W2ReO9 (P-3m1) was studied in GGA-PBE, where its electronic density of states near the Fermi level (within about 0.4 eV) equals 0.142 states/eV per atom.